GaTaO4 [P1, No. 1]
functional: PET-MAD-S 1.6+D3(BJ) (machine-learned potential)
V/N: 10.6 Å³/atom

Pb2ZnSn3S6 [C2/m], on the lattice of Pb2CdSn3S6
functional: PBEsol
lowest photon energy hν with α ≥ 10 μm⁻¹: 1.173 eV
spectral reflectance at 589 nm: 48.75 %
RI at 589 nm: 4.808
imaginary part of the refractive index at 589 nm: 1.946
RI at 193 nm: 1.116
imaginary part of the refractive index at 193 nm: 1.743

VTiMoS6 [P3m1, No. 156]
functional: r2SCAN+rVV10
remark: doubtful: the average over energy may be far from the value at the Fermi level itself, and can even change the other way
density of states within about 0.2 eV of the Fermi energy: 0.248 states/eV per atom

SrMg2Pt [Cmcm, No. 63]
functional: PBEsol
remark: without LO-TO splitting
highest optical phonon frequency at Γ: 267 cm^-1